First-principles data

r²SCAN predicts that monoclinic Cs₄YF₇ (C2/m) has a hole mass (along b) of 8.6 m_e. r²SCAN predicts that monoclinic Y₆Ge₃AsS₂ (C2/m) has an elastic constant (C11) of 173 GPa, an elastic constant (C12) of 33.2 GPa, an elastic constant (C13) of 27.2 GPa, an elastic constant (C22) of 116 GPa, an elastic constant (C23) of 73.9 GPa and an elastic constant (C33) of 124 GPa. r²SCAN gives Sc8CoSn2 (Immm) a volume of 22.0 Å³/atom. r²SCAN gives triclinic Rb₂Na₄P₆O₁₈·6H₂O (P-1) an electron density of states mass of 0.52 m_e, an effective density of conduction states at 300 K of 9.5e+18 per cm³, a distance to the next conduction band of 1.82 eV, a hole mass of 34 m_e, a hole density of states mass of 19 m_e and an effective density of valence states at 300 K of 2.1e+21 per cm³. r2SCAN shifted to the HSE06 gap gives antifluorite Na₂S a refractive index at long wavelengths of 1.82, an electronic permittivity of 3.30, a refractive index at 589 nm of 1.89, a Abbe number of 16, an onset of direct absorption at 1 per μm of 3.54 eV and a calculated onset above band gap of 0.01 eV. r²SCAN gives monoclinic Ca₃Ce₂PaN₆ (C2/m) a calculated whole band gap of the insulating spin of 1.87 eV. r²SCAN gives monoclinic Ba₅Pd₂Au₅ (C2/m) a volume of 30.2 Å³/atom. r2SCAN+rVV10 gives monoclinic ordered RuTe₀.₅Se₁.₅ (Pm) a states at the Fermi level of 0.15 per eV per atom.